According to rev-vdW-DF2, a single Sb-for-Si substitution 0.5 Å deep in the Si/Ti-terminated C54-TiSi2(131) slab (lattice parameters a < b < c) has a z(Sb) − z(top atoms of clean surface) of 0.05 Å, an off-center displacement of Sb of 0.60 Å, a d_min(Sb–Si) of 2.66 Å, a d_min(Sb–Ti) of 2.71 Å, a QTAIM charge of Sb of -0.40 e and a maximum relaxation distance of any host atom of 0.36 Å.